Calculated properties

[r²SCAN] In₃Ga₂Al₃N₈ (Pm, monoclinic), substitutional C on the N site (C_N) (site 5 of 8), 6.25% C substitution: lattice constant a = 5.765 Å, lattice constant b = 3.298 Å, lattice constant c = 10.60 Å, mean distance from the doped site to its 4 nearest neighbours = 2.035 Å, change in volume per atom = 1.076 %